DFT results

[HSE06] Mn5FeGe3 (space group P6_3/mcm): D(E) averaged from about 0.4 eV below to about 0.4 eV above E_F = 0.388 states/eV per atom, spin polarization near the Fermi level = -29.75 %, largest atomic spin magnetic moment = 3.838 Bohr magnetons
[r2SCAN] Ti2NbWCu2 (space group P4mm): volume = 15.0 Å^3/atom
[BLYP] Nb2Pd9In (space group P4/mmm), Cd_Pd (site 4 of 4), substitution level 1/18 (remark: doubtful: it includes the strain energy of another functional's geometry): substitutional energy = 0.91 eV
[LDA] InGa2BAs4 (space group Cm), (010) surface, 7.8 Å film (remark: doubtful: it includes the strain energy of another functional's geometry): surface energy σ = 0.64 J/m²
[PBEsol] In2AlSb3 (space group Cm), (010) facet, 11.5 Å thick film: average nearest-neighbour interatomic distance = 2.891 Å, geometric slab thickness excluding atomic radii = 9.503 Å, minimum interatomic distance = 2.782 Å
[PET-OMat-S (machine-learned potential)] ordered W0.5Mo0.5Pd2 (space group P4/mmm), (110) facet, 7.7 Å thick film: surface energy σ = 2.04 J/m²
[PBEsol] Al4PN3 (space group Pm-3m): directional harmonic mean hole mass ⟨1/m_h*⟩⁻¹ = 0.416 m₀, G_Hill = 157.8 GPa, polycrystalline Young's modulus (Hill) = 370.9 GPa, highest zone-center phonon frequency of the computed cell = 703.5 1/cm, Voigt-Reuss-Hill Poisson ratio ν_VRH = 0.175, speed of sound (longitudinal, polycrystalline) = 10.54 km/s
[r2SCAN] Zr3TaC2 (space group P-3m1): D(E) averaged from about 0.4 eV below to about 0.4 eV above E_F = 0.696 states/eV per atom, elastic constant C11 = 323.5 GPa, elastic constant C12 = 61.59 GPa, elastic constant C13 = 62.24 GPa, elastic constant C33 = 267.7 GPa, elastic constant C44 = 3.20 GPa